gallium(III) antimonide (GaSb) in F-43m, no. 216, perfect dislocation of pure screw character, Burgers vector 1/2⟨110⟩, line along ⟨110⟩, core structure: shuffle set, in the middle of a six-membered ring, dipole array with cores 21 Å apart | r²SCAN (remark: this method missed its lab check; the lowest core is split in two, so its energy depends on the cell) | core energy above that of the lowest structure in r2SCAN: 0.103 eV/Å
BAs in F-43m, Frank partial of interstitial type, Burgers vector 1/3⟨111⟩, line along ⟨110⟩, fault plane (111), core structure: 5/7 ring, with every atom fourfold, dipole array with cores 17 Å apart | dielectric-dependent r2SCAN hybrid on r2SCAN geometries (remark: the same calculation in r2SCAN missed its lab check; the cell has little or no gap, so it may not be converged; an electronic state is unsure) | core energy above that of the lowest structure in r2SCAN (mean of the As and B cores): 0.043 eV/Å